Simulation summary

Compound & Symmetry & Case & Method & Remark & Result \\
\hline
Cl at the (210)[001] Σ5 STGB of bcc Mo & - & 1.13 solute atoms per nm² & GGA-PBEsol & the same calculation in r2SCAN missed its lab check & segregation energy from its most stable site in bulk Mo (negative if bound) (most stable site) -2.35 eV \\
(111)-oriented silicon in which every top surface atom carries one F atom & - & etch step (*Si)3SiF + H2O(g) → (*Si)3Si(OH) + HF(g) (H2O replacing F), 1.15 nm² cell & HSE06-D3(BJ)//r2SCAN+rVV10 & r2SCAN+rVV10 missed its lab check on barriers & activation barrier (from the adsorbed state) 0.94 eV; transition-state energy (relative to the separated reactants) 0.76 eV; reverse barrier (from the adsorbed products) 0.71 eV; overall barrier (largest rise from any state to a later one, desorption included) 0.94 eV \\
orthorhombic hafnium oxide & Pca2₁, no. 29 & Ta substituting for Hf (Ta_Hf), net spin 1 μB at charge -2 and 0 μB at charge -3, in a metastable form at charge -3 & r²SCAN & one charge is never the lowest (negative U) & mass-weighted displacement ΔQ between the charge states (-2/-3) 8.99 amu^½ Å; largest displacement of an atom between the charge states (-2/-3) 0.51 Å \\
InGaZnO₄ (amorphous) & - & O atom (bonded to 1 In, 1 Ga and 1 Zn; 3.54 Å from the defect) at an O vacancy (charge 0; the missing O was bonded to 2 In and 1 Ga; nearest metals In at 1.9 Å, In at 1.9 Å, Ga at 3.0 Å, In at 3.1 Å and Ga at 3.5 Å) & HSE06 on r2SCAN geometries & such values missed their lab check; a learned potential made the glass & quadrupole coupling C_Q of ¹⁷O 5.35 MHz \\
Si0.5Ge0.5(100)-(2×1), with one Cl on each dimer atom & - & one impact of a neutral 50 eV Ar atom, incident along the normal, aimed at a point 0.1 Å from the middle of the widest gap between the top atoms, on a line that passes 1.85 Å from Ge 1.2 Å below the top and 0.23 Å from Ge 2.5 Å below the top, slab at 0 K, depths below the host's highest atom, negative above it & r2SCAN molecular dynamics & one trajectory, not a mean & gain in potential energy (at 0.8 fs) -0.03 eV; gain in potential energy (at 5 fs) 0.03 eV; gain in potential energy (at 9.2 fs) 0.32 eV; gain in potential energy (at 13.4 fs) 0.88 eV; gain in potential energy (at 17.6 fs) 1.21 eV; gain in potential energy (at 21.9 fs) 0.97 eV \\
β-phase Si₃N₄(0001) at coverages of 6.0 NH₂ nm⁻² and 6.0 NH nm⁻² & - & reaction N-SiH2I* + N → N-SiHI* + NH (hydrogen abstraction by a radical; following N-H* + SiH2I2 → N-SiH2I* + HI; the grafted Si is bonded to one NH of the surface), 1.50 nm² cell & r2SCAN+rVV10 & not checked against measurements; no other adsorption site was searched & adsorption energy before reaction (negative if bound) -0.11 eV \\
polar Pca2₁ phase of Hf₀.₅Zr₀.₅O₂ with 6.25 cat.% Gd and compensating vacancies on 1.56% of O sites & - & (001) film at -3% biaxial strain, one quasi-random Hf15Zr15Gd2O63 cell & r2SCAN+rVV10 & - & volume per cation site 32.61 Å³; mean polar displacement of the anions from their fluorite sites 0.295 Å; mean in-plane stress (positive if tensile) -14.7 GPa \\
clean GaAs(001) beta2(2x4) & - & reaction Zn(CH3)2(g) → ZnCH3* + CH3* (dissociative adsorption; ZnCH3 goes to the As atom and CH3 to the Ga atom) at a threefold atom at the trench's edge and the dimer atom that it bears (bare Ga and bare As), 2.55 nm² cell & HSE06-D3(BJ)//r2SCAN+rVV10 & not checked against measurements & adsorption energy before reaction (negative if bound) -0.57 eV; reaction energy (from the separated reactants to the product) -1.54 eV \\